Computed values

AuCrTe2 (R-3m), (11-20) surface, 7.9 Å film; hybrid DFT (HSE06) (remark: doubtful); electron affinity χ 5.1 eV
MoVS₃Se (Pmm2), neutral S vacancy (site 2 of 3), 24-atom supercell; HSE03; electronic density of states near the Fermi level (within about 0.4 eV) 0.301 states/eV per atom
Rh₃AuZn₄ (Pmmm), Ni dopant on a Zn site (next to 4 Au and 4 Rh), 1-in-16 replacement; DFT-PBEsol; electronic density of states near the Fermi level (within about 0.4 eV) 0.505 states/eV per atom
W₃Mo₂GeSi₉ (Fmm2), neutral W vacancy (next to 10 Si), 45-atom cell, μ_i = μ_i(pure element); r²SCAN+rVV10; defect formation enthalpy ΔH_f 3.6 eV
PtPd₅As (P4/mmm); r²SCAN+SOC; electronic density of states near the Fermi level (within about 0.4 eV) 0.715 states/eV per atom
Al₂B₃As₃Sb₂ (Imm2), (010)-oriented surface, 5.6-Å-thick slab; rev-vdW-DF2 (remark: doubtful: it includes the strain energy of another functional's geometry); surface energy σ 0.9 J/m²
BaAs₂Te₂Se₆ (P-1), (110)-oriented surface, 13.0-Å-thick slab; DFT (r2SCAN); surface energy σ 0.1 J/m²
BeCuAgCl₄ (I-4); DFT-PBEsol; m_e* 0.37 m_e
MgHf₂C (R-3m); r²SCAN+SOC; electronic density of states near the Fermi level (within about 0.4 eV) 0.422 states/eV per atom
HfGeSe (P4/nmm), (100)-oriented surface, 3.7-Å-thick slab; DFT (r2SCAN); computed band gap 0.0 eV
NbAu4Ag (P4/mmm), (110) surface, 4.1 Å film; r²SCAN+SOC (remark: doubtful: it includes the strain energy of another functional's geometry); surface energy σ 1.3 J/m²
LaAgF₄ (P4/mmm), (101)-oriented surface, 13.2-Å-thick slab; vdW-DF-cx; electron affinity χ 3.3 eV
Ta₃Mo (I4/mmm), (100)-oriented surface, 4.6-Å-thick slab; DFT (r2SCAN); workfunction 4.6 eV
TiMnRh₂ (P4/mmm), (110)-oriented surface, 4.3-Å-thick slab; DFT (r2SCAN) (remark: doubtful); electronic density of states near the Fermi level (within about 0.2 eV) 0.678 states/eV per atom; spin polarization near the Fermi level 3.50 %
Pd13Ag3 (Amm2); hybrid DFT (HSE06); electronic density of states near the Fermi level (within about 0.4 eV) 0.971 states/eV per atom
Mg12PtIn3 (P4/mmm), neutral In vacancy (site 1 of 2), 32-atom cell; DFT-PBEsol; electronic density of states near the Fermi level (within about 0.4 eV) 0.427 states/eV per atom
MgSc₂RuC (P4/mmm), neutral Mg vacancy, 30-atom supercell; HISS; electronic density of states near the Fermi level (within about 0.4 eV) 0.249 states/eV per atom
LaRhGe, (11-20) film, about 8 Å thick (on the ordered crystal's own axes); DFT-PBEsol; cell parameter a 7.358 Å; lattice parameter b 8.296 Å; average nearest-neighbor distance 2.591 Å; z_max − z_min of the atomic positions 6.860 Å
RuZn₄ (I4/m), (110)-oriented surface, 8.8-Å-thick slab; hybrid DFT (HSE06); electronic density of states near the Fermi level (within about 0.2 eV) 0.170 states/eV per atom
SrCu2O3 (Cmmm); DFT-PBEsol; electronic density of states near the Fermi level (within about 0.4 eV) 0.310 states/eV per atom
L10 AuCu (P4/mmm), Sb substituting for Au, 1 in 16; BEEF-vdW; electronic density of states near the Fermi level (within about 0.4 eV) 0.287 states/eV per atom
BaSrAg2Sb2Se6 (Pm); DFT-PBEsol (remark: doubtful); mean high-frequency relative permittivity 11.37; long-wavelength index of refraction (isotropic average) 3.373
BaAgF₆ (R-3m), (11-20)-oriented surface, 7.5-Å-thick slab; DFT (r2SCAN); surface energy σ 0.2 J/m²
RuCuAl (F-43m), Mo dopant on a Ru site, doped with 25% molybdenum; TM (remark: doubtful: the moment doesn't fit the electron count, so bands are partly filled on this k-mesh); total spin magnetic moment of the cell 1.851 Bohr magnetons; maximum local spin moment 0.614 Bohr magnetons